[HISS] hexagonal La2O3, C-on-O substitution (CO), net spin 2 μB at charge 0 and 1 μB at charge -1 (remark: this method missed its lab check): (-/0) CTL above the VBM = 3.70 eV, (-/0) CTL below the CBM = 2.19 eV